Simulation summary

Q: What does PBEsol give for NbP [#187] (-2.25% biaxial strain parallel to (10-10), zero out-of-plane strain)?
A: The lowest Γ-point phonon frequency excluding acoustic modes (imaginary reported as negative) is 387.0 cm-1.